Compound & Symmetry & Theory & Density of states within about 0.2 eV of the Fermi level [states/eV per atom] \\
\hline
NiP2 & Pnnm & r²SCAN & 0.199 \\